hexagonal boron nitride, Mg substitutional on B complexed with a C substitutional on B, q=+1, site symmetry C1, expt. lattice; HSE06; bond length C-N (the shortest at the defect): 1.304 Å